Computed values

| Crystal | Symmetry | Method | Remark | Result |
|---|---|---|---|---|
| HfZr3O8 | P422 | rVV10 | - | calculated band gap 3.7 eV |
| TaNbCo2Al4 | P-4m2, #115 | OFR2 | - | calculated band gap 0.0 eV |
| Mg2Sc2Cu | I4/mmm | PET-OMat-S (machine-learned potential) | - | formation energy -0.1 eV/atom |
| Ru3NiSi4 | R3, #146 | r2SCAN meta-GGA | doubtful: it includes the strain energy of another functional's geometry | formation energy -0.6 eV/atom |